Calculated properties

amorphous In-Ga oxide (In:Ga = 3:1), In atom (bonded to 5 O at 2.07 to 2.24 Å), defect-free, quenched sample 2
functional: LAK on r2SCAN geometries
remark: such values missed their lab check, which had only other elements; a learned potential made the glass
indium-115 quadrupolar coupling C_Q: 204 MHz

amorphous In-Zn oxide (In:Zn = 1:1), In atom (neighbours O at 1.99, 2.02, 2.09 and 2.16 Å; nearest metal In at 3.04 Å; 2.07 Å from the defect) at an O vacancy (charge +2; the missing O was bonded to 4 In; nearest metals In at 2.1 Å, In at 2.3 Å, In at 2.3 Å, In at 2.6 Å and Zn at 3.0 Å)
functional: HSE06 on r2SCAN geometries
remark: such values missed their lab check, which had only other elements; a learned potential made the glass
indium-115 quadrupolar coupling C_Q: -421 MHz
electric field gradient asymmetry parameter: 0.38

amorphous oxide with a metal composition of In:Ga:Zn = 4:1:1, In atom (bonded to 5 O; 3.91 Å from the defect) at an O vacancy holding two H (charge +2; as one H on metal and a hydroxyl; the missing O was bonded to 3 In and 1 Zn; nearest metals Zn at 1.9 Å, In at 2.1 Å, In at 2.2 Å, In at 2.4 Å and In at 3.6 Å)
functional: r2SCAN
remark: such values missed their lab check, which had only other elements; a learned potential made the glass
indium-115 quadrupolar coupling C_Q: -151 MHz
electric field gradient asymmetry parameter: 0.75

amorphous oxide with a metal composition of In:Ga:Zn = 5:1:3, In atom (bonded to 6 O at 2.12 to 2.41 Å), defect-free, melt-quenched sample 3
functional: LAK on r2SCAN geometries
remark: such values missed their lab check, which had only other elements; a learned potential made the glass
indium-115 quadrupolar coupling C_Q: 153 MHz

amorphous In-Zn oxide (In:Zn = 1:3), In atom (bonded to 6 O; 3.28 Å from the defect) at an O vacancy holding one H (charge +1; as H on metal; the missing O was bonded to 1 In and 3 Zn; nearest metals Zn at 1.9 Å, Zn at 1.9 Å, Zn at 2.5 Å, In at 2.7 Å and In at 3.3 Å)
functional: LAK on r2SCAN geometries
remark: such values missed their lab check, which had only other elements; a learned potential made the glass; the structure isn't a minimum in HSE06; the sign means little, as η is near 1
indium-115 quadrupolar coupling C_Q: 154 MHz

amorphous oxide with a metal composition of In:Ga:Zn = 2:1:1, In atom (bonded to 5 O; 3.66 Å from the defect) at an O vacancy holding one H (charge -1; as H on metal; the missing O was bonded to 1 In and 2 Ga; nearest metals Ga at 1.8 Å, In at 2.1 Å, Ga at 2.7 Å, In at 3.2 Å and Zn at 3.3 Å)
functional: r2SCAN
remark: such values missed their lab check, which had only other elements; a learned potential made the glass; it may ionize in a larger cell; metals trap two of the electrons, and in HSE06 such forms are almost never as stable as charge +1; includes a lasting rearrangement of the glass
indium-115 quadrupolar coupling C_Q: 279 MHz
electric field gradient asymmetry parameter: 0.80

amorphous oxide with a metal composition of In:Ga:Zn = 3:2:1, In atom (bonded to 5 O; to 6 O without the defect; 2.38 Å from the defect) at an O vacancy (charge +2; the missing O was bonded to 3 In and 1 Ga; nearest metals Ga at 2.1 Å, In at 2.3 Å, In at 2.4 Å, In at 2.8 Å and Zn at 2.9 Å)
functional: r2SCAN
remark: such values missed their lab check, which had only other elements; a learned potential made the glass; includes a lasting rearrangement of the glass
indium-115 quadrupolar coupling C_Q: 207 MHz
electric field gradient asymmetry parameter: 0.31

amorphous ternary oxide containing indium and zinc in a mole ratio of 5 to 1, In atom (bonded to 6 O at 2.05 to 2.59 Å), defect-free, melt-quenched sample 1
functional: r2SCAN
remark: such values missed their lab check, which had only other elements; a learned potential made the glass
indium-115 quadrupolar coupling C_Q: 251 MHz
electric field gradient asymmetry parameter: 0.68

In2O3 (amorphous), In atom (bonded to 5 O; 2.67 Å from the defect) at interstitial H (charge -1; as a hydroxyl; nearest metals In at 2.7 Å, In at 2.7 Å, In at 2.8 Å, In at 3.0 Å and In at 3.1 Å)
functional: r2SCAN
remark: such values missed their lab check, which had only other elements; a learned potential made the glass; it may ionize in a larger cell; metals trap two of the electrons, and in HSE06 such forms are almost never as stable as charge +1
indium-115 quadrupolar coupling C_Q: 232 MHz
electric field gradient asymmetry parameter: 0.43

amorphous oxide with a metal composition of In:Ga:Zn = 5:1:6, In atom (bonded to 5 O; 3.90 Å from the defect) at an O vacancy (charge +2; the missing O was bonded to 1 In, 1 Ga and 1 Zn; nearest metals Zn at 2.4 Å, Ga at 2.7 Å, In at 2.8 Å, Zn at 3.2 Å and Zn at 3.3 Å)
functional: r2SCAN
remark: such values missed their lab check, which had only other elements; a learned potential made the glass
indium-115 quadrupolar coupling C_Q: -258 MHz
electric field gradient asymmetry parameter: 0.61

amorphous ternary oxide containing indium and gallium in a mole ratio of 1 to 1, In atom (bonded to 6 O at 2.03 to 2.31 Å), defect-free, melt-quenched sample 3
functional: LAK on r2SCAN geometries
remark: such values missed their lab check, which had only other elements; a learned potential made the glass
indium-115 quadrupolar coupling C_Q: -234 MHz

amorphous oxide with a metal composition of In:Ga:Zn = 10:1:1, In atom (bonded to 6 O at 2.12 to 2.26 Å), defect-free, melt-quenched sample 4
functional: r2SCAN with semicore states
remark: such values missed their lab check, which had only other elements; a learned potential made the glass
indium-115 quadrupolar coupling C_Q: -123 MHz

a-InGaZnO4 model prepared by cooling at 3 K/ps, In atom (bonded to 5 O; 3.78 Å from the defect) at an O vacancy holding one H (charge -1; as H on metal; the missing O was bonded to 2 Ga and 1 Zn; nearest metals Zn at 1.4 Å, Ga at 1.4 Å, Ga at 2.0 Å, Zn at 3.4 Å and Zn at 3.7 Å)
functional: HSE06 on r2SCAN geometries
remark: such values missed their lab check, which had only other elements; a learned potential made the glass; it may ionize in a larger cell; metals trap two of the electrons, and in HSE06 such forms are almost never as stable as charge +1
indium-115 quadrupolar coupling C_Q: -145 MHz

amorphous oxide with a metal composition of In:Ga:Zn = 3:1:1, In atom (bonded to 5 O; 3.63 Å from the defect) at an O vacancy (charge +2; the missing O was bonded to 3 In; nearest metals In at 2.2 Å, In at 2.2 Å, In at 2.7 Å, In at 3.4 Å and In at 3.6 Å)
functional: LAK on r2SCAN geometries
remark: such values missed their lab check, which had only other elements; a learned potential made the glass; includes a lasting rearrangement of the glass
indium-115 quadrupolar coupling C_Q: 289 MHz

amorphous ternary oxide containing indium and gallium in a mole ratio of 1 to 5, In atom (bonded to 6 O at 2.08 to 2.35 Å), defect-free, melt-quenched sample 1
functional: r2SCAN
remark: such values missed their lab check, which had only other elements; a learned potential made the glass
indium-115 quadrupolar coupling C_Q: 162 MHz
electric field gradient asymmetry parameter: 0.67

amorphous ternary oxide containing indium and zinc in a mole ratio of 1 to 5, In atom (bonded to 5 O at 2.09 to 2.22 Å), defect-free, melt-quenched sample 2
functional: r2SCAN
remark: such values missed their lab check, which had only other elements; a learned potential made the glass
indium-115 quadrupolar coupling C_Q: 127 MHz
electric field gradient asymmetry parameter: 0.44

amorphous oxide with a metal composition of In:Ga:Zn = 4:2:3, In atom (bonded to 6 O at 2.11 to 2.36 Å), defect-free, melt-quenched sample 1
functional: r2SCAN
remark: such values missed their lab check, which had only other elements; a learned potential made the glass
indium-115 quadrupolar coupling C_Q: -211 MHz
electric field gradient asymmetry parameter: 0.71

amorphous ternary oxide containing indium and gallium in a mole ratio of 1 to 2, In atom (bonded to 6 O at 2.17 to 2.26 Å), defect-free, melt-quenched sample 2
functional: r2SCAN
remark: such values missed their lab check, which had only other elements; a learned potential made the glass
indium-115 quadrupolar coupling C_Q: 138 MHz
electric field gradient asymmetry parameter: 0.13

amorphous ternary oxide containing indium and zinc in a mole ratio of 2 to 1, In atom (neighbours O at 2.09, 2.13, 2.20, 2.30 and 2.48 Å; H at 1.84 Å; nearest metal In at 3.18 Å; 1.84 Å from the defect) at an O vacancy holding one H (charge +1; as H on metal; the missing O was bonded to 4 In; nearest metals In at 2.1 Å, In at 2.2 Å, In at 2.6 Å, In at 3.0 Å and In at 3.5 Å)
functional: r2SCAN
remark: such values missed their lab check, which had only other elements; a learned potential made the glass
indium-115 quadrupolar coupling C_Q: 352 MHz
electric field gradient asymmetry parameter: 0.23

amorphous In-Ga-Zn oxide (In:Ga:Zn = 2:3:1), In atom (bonded to 5 O; 2.50 Å from the defect) at interstitial H (charge -1; as a hydroxyl; nearest metals Zn at 2.4 Å, In at 2.5 Å, In at 2.5 Å, In at 2.6 Å and In at 2.9 Å)
functional: HSE06 on r2SCAN geometries
remark: such values missed their lab check, which had only other elements; a learned potential made the glass; metals trap two of the electrons, and in HSE06 such forms are almost never as stable as charge +1; includes a lasting rearrangement of the glass
indium-115 quadrupolar coupling C_Q: 124 MHz

amorphous oxide with a metal composition of In:Ga:Zn = 1:3:2, In atom (bonded to 5 O at 2.05 to 2.28 Å), defect-free, melt-quenched sample 1
functional: r2SCAN with semicore states
remark: such values missed their lab check, which had only other elements; a learned potential made the glass
indium-115 quadrupolar coupling C_Q: -185 MHz

amorphous In-Ga-Zn oxide (In:Ga:Zn = 2:2:1), In atom (bonded to 6 O; 3.37 Å from the defect) at interstitial H (charge -1; as a hydroxyl; nearest metals Ga at 2.7 Å, In at 2.7 Å, In at 2.8 Å, In at 2.9 Å and In at 3.1 Å)
functional: LAK on r2SCAN geometries
remark: such values missed their lab check, which had only other elements; a learned potential made the glass; metals trap two of the electrons, and in HSE06 such forms are almost never as stable as charge +1
indium-115 quadrupolar coupling C_Q: 239 MHz

amorphous oxide with a metal composition of In:Ga:Zn = 1:1:2, In atom (bonded to 4 O and 1 H; to 5 O without the defect; 2.07 Å from the defect) at an O vacancy holding one H (charge +1; as H on metal; the missing O was bonded to 1 In, 1 Ga and 1 Zn; nearest metals Ga at 1.6 Å, In at 2.1 Å, Zn at 2.4 Å, Zn at 3.2 Å and Zn at 3.3 Å)
functional: r2SCAN
remark: such values missed their lab check, which had only other elements; a learned potential made the glass
indium-115 quadrupolar coupling C_Q: 305 MHz
electric field gradient asymmetry parameter: 0.84